compound; symmetry; system; functional; remark; result
InMnF3; C2/m; -; PBEsol+DMFT; not the ground state; "largest lasting moment of a d shell in the paramagnet 4.917 μB; largest instantaneous moment of a d shell 4.925 μB"
Cu1 Mn1 Ti4; P4/mmm; neutral copper-on-manganese antisite, periodic cell with 24 atoms; PBEsol+DMFT; -; "largest lasting moment of a d shell in the paramagnet 0.354 μB; largest instantaneous moment of a d shell 1.864 μB"
Co2 Pt1 Ti1; P4/mmm; neutral platinum-site vacancy, periodic cell with 32 atoms; PBEsol+DMFT; -; "largest lasting moment of a d shell in the paramagnet 0.435 μB; largest instantaneous moment of a d shell 1.603 μB"
Ag1 Cu2 O4; P-1; cadmium on the copper site (site 1 of 2), 25% Cd substitution; PBEsol+DMFT; -; "largest lasting moment of a d shell in the paramagnet 0.598 μB; largest instantaneous moment of a d shell 0.906 μB"
Mo1 Se8 Ti2 Zr1; C2/m; two-dimensional structure, 1-layer; PBEsol+DMFT; -; "largest lasting moment of a d shell in the paramagnet 1.336 μB; largest instantaneous moment of a d shell 2.159 μB"
O5 Ti4; I4/m; cadmium on the titanium site, 25% Cd substitution; PBEsol+DMFT; -; "largest lasting moment of a d shell in the paramagnet 0.330 μB; largest instantaneous moment of a d shell 1.468 μB"
Fe1 Ge1 Mn1(001); Pnma; 11.2 Å slab; PBEsol+DMFT; -; "largest lasting moment of a d shell in the paramagnet 3.497 μB; largest instantaneous moment of a d shell 3.648 μB"
Co1 Cu1 Pt2(11-20); R3m; 5.3 Å slab; PBEsol+DMFT; -; "largest lasting moment of a d shell in the paramagnet 1.709 μB; largest instantaneous moment of a d shell 1.928 μB; mass enhancement of the quasiparticles 3.418"
Bi1 Pd9 V2; P4/mmm; neutral palladium-site vacancy (site 1 of 4), periodic cell with 24 atoms; PBEsol+DMFT; -; "largest lasting moment of a d shell in the paramagnet 1.992 μB; largest instantaneous moment of a d shell 2.579 μB"
MnPdPt3Zn3; Pmmm; -; PBEsol+DMFT; -; "largest lasting moment of a d shell in the paramagnet 3.956 μB; largest instantaneous moment of a d shell 4.052 μB"
Al1 Ga2 Ni4 Pd1; P4/mmm; -; PBEsol+DMFT; -; "largest lasting moment of a d shell in the paramagnet 0.049 μB; largest instantaneous moment of a d shell 0.973 μB; mass enhancement of the quasiparticles 1.288"
K2TaRuO6; Fm-3m; -; PBEsol+DMFT; not the ground state; "largest lasting moment of a d shell in the paramagnet 2.226 μB; largest instantaneous moment of a d shell 2.575 μB"
Pt8Al; -; (100) film, about 8 Å thick ({110} on the underlying cubic axes), with Ni for the outermost Pt; PBEsol+DMFT; -; "largest lasting moment of a d shell in the paramagnet 0.811 μB; largest instantaneous moment of a d shell 1.059 μB; mass enhancement of the quasiparticles 2.662"
C2 Nb1 W1; Imm2; -; PBEsol+DMFT; -; "largest lasting moment of a d shell in the paramagnet 0.078 μB; largest instantaneous moment of a d shell 1.655 μB; mass enhancement of the quasiparticles 1.040"
Zr2Fe3Ni; P63/mmc; -; PBEsol+DMFT; -; "largest lasting moment of a d shell in the paramagnet 0.834 μB; largest instantaneous moment of a d shell 1.956 μB"
Au2 Pd5 V1; I4/mmm; -; PBEsol+DMFT; -; "largest lasting moment of a d shell in the paramagnet 1.271 μB; largest instantaneous moment of a d shell 2.210 μB; mass enhancement of the quasiparticles 1.831"